Calculated properties

| Compound | Case | Theory | Remark | Shortest N-Ta bond length between adsorbate and surface [Å] |
|---|---|---|---|---|
| Ta(NMe2)5 adsorbed on bare θ-TaN(0001), ending in Ta | molecularly adsorbed at 1.12 per nm² | rev-vdW-DF2 | the surface is metastable, as it has a lower form; at best metastable, as a reacted form is lower in r2SCAN+rVV10 | 2.28 |